Computed values

Si dangling bond (backed by three Si) with added F near the interface of HfO2/SiO2 on Si(001) (model 2), depth 0.8 Å in the Si, upper (001) face against SiO2, interface 1 by DFT-HSE06 (remark: one site in one model; shallow levels aren't counted; a lower structure may be missing) → stable charge state throughout the Si band gap 0.00 e